Calculated properties

1. SrMg<sub>2</sub>Sb<sub>2</sub> (0001) covered by PaAs (100): r2SCAN+rVV10 with HSE06 band edges (remark: this method failed a lab check: a barrier's change between two metals on one substrate) electron barrier 0.48 eV, hole barrier 0.82 eV